Relaxed structures from a DFT study of the gas-phase protolysis Co(acac)2 + (CH3)3CNH2 → Co((CH3)3CNH)(acac) + Hacac; Hacac: acetylacetone (enol), acac: acetylacetonate

They can include metastable forms and fragments. Learned potentials proposed many of the starting structures.

A free molecule (9 C, 1 Co, 17 H, 1 N and 2 O atoms, quartet), relaxed in ωB97X-D3(BJ):
30
pbc="F F F"
Co -0.04 0.455 -0.512
C -0.208 2.711 2.693
H 0.007 2.649 3.773
H -0.117 3.768 2.39
H -1.25 2.398 2.522
C 0.752 1.837 1.87
C 2.203 2.274 2.13
H 2.349 3.32 1.814
H 2.899 1.646 1.552
H 2.467 2.203 3.199
C 0.579 0.366 2.272
H -0.46 0.037 2.095
H 0.801 0.201 3.338
H 1.264 -0.277 1.69
N 0.437 1.932 0.447
H 0.526 2.88 0.106
C -3.363 -1.836 -1.839
H -3.942 -1.005 -2.27
H -3.455 -2.72 -2.483
H -3.795 -2.054 -0.85
C -1.93 -1.393 -1.66
O -1.766 -0.371 -0.918
C -0.9 -2.109 -2.3
H -1.189 -2.968 -2.907
C 0.474 -1.809 -2.219
C 1.467 -2.671 -2.961
H 2.039 -2.039 -3.657
H 0.986 -3.487 -3.518
H 2.184 -3.091 -2.24
O 0.98 -0.847 -1.556

The reactants' complex (14 C, 1 Co, 25 H, 1 N and 4 O atoms, quartet), relaxed in ωB97X-D3(BJ):
45
pbc="F F F"
Co -0.469 -0.009 -0.296
C -4.022 1.792 1.32
H -3.553 2.53 1.989
H -4.921 2.229 0.866
H -4.307 0.928 1.94
C -3.005 1.34 0.294
O -1.931 0.86 0.767
C -3.305 1.482 -1.075
H -4.271 1.915 -1.337
C -2.442 1.129 -2.134
C -2.895 1.375 -3.558
H -2.159 2.021 -4.06
H -3.89 1.836 -3.616
H -2.904 0.415 -4.096
O -1.288 0.616 -2.015
C 2.601 -2.283 -2.564
H 3.477 -1.644 -2.365
H 2.227 -2.021 -3.565
H 2.912 -3.336 -2.551
C 1.526 -1.971 -1.541
O 1.095 -0.792 -1.531
C 1.096 -3.008 -0.67
H 1.547 -3.993 -0.79
C 0.134 -2.848 0.333
C -0.229 -4.027 1.208
H -0.038 -3.763 2.26
H 0.332 -4.936 0.951
H -1.308 -4.222 1.114
O -0.49 -1.768 0.604
C 0.823 1.112 2.584
H 0.176 0.231 2.46
H 0.172 1.999 2.64
H 1.362 1.018 3.54
C 1.816 1.23 1.426
C 2.631 -0.057 1.287
H 3.32 0.002 0.429
H 3.23 -0.222 2.196
H 1.976 -0.926 1.138
C 2.748 2.431 1.634
H 3.445 2.539 0.787
H 3.344 2.31 2.552
H 2.17 3.366 1.728
N 1.031 1.413 0.173
H 1.646 1.378 -0.636
H 0.589 2.329 0.181
